[HSE06 on r2SCAN geometries] Si (silicon) (Fd-3m), substitutional Ir on the Si site at the 90° Shockley partial dislocation, Burgers vector 1/6⟨112⟩, line along ⟨110⟩, glide plane (111), core structure: glide set, with the single-period reconstruction, one defect per 15.4 Å of line (remark: the same calculation in r2SCAN missed its lab check): E_b to the dislocation (E_b > 0 attractive), E_F at midgap, q_core = -1, q_bulk = +1 = 1.22 eV, defect–dislocation binding energy for q = +1, positive for attraction = 0.52 eV, defect–dislocation binding energy for q = 0, positive for attraction = 1.05 eV, defect–dislocation binding energy for q = -1, positive for attraction = 1.60 eV
[dielectric-dependent r2SCAN hybrid on r2SCAN geometries] SiC (F-43m), Be on Si's site at the C core of the 90° Shockley partial, Burgers vector 1/6⟨112⟩, line along ⟨110⟩, glide plane (111), core structure: glide set, with the double-period reconstruction, one defect per 12.3 Å of line (remark: the same calculation in r2SCAN missed its lab check in Si): E_b to the dislocation (E_b > 0 attractive), E_F at midgap, q_core = 0, q_bulk = -1 = 1.13 eV